Crystal & System & Functional & Remark & Atoms-in-molecules (AIM) charge on N in the ground state [e] & Bader charge of N with the core hole (hole charge included) [e] \\
\hline
Si3N4(0001) (β phase, NH2: 6.0 nm⁻², NH: 6.0 nm⁻²) & surface N atom (bonded to H and Si, and to Si of the adsorbate; donating an H bond to N; level with the adsorbate-free surface's top heavy atom) beside the adsorbed product of the step N-H* + Si2Cl6 → N-Si(SiCl3)Cl2* + HCl (SiCl3 = trichlorosilyl), adsorbate coverage of 0.67 per nm² & r2SCAN on r2SCAN+rVV10 geometries & the product may have lower forms & -2.04 & -1.60 \\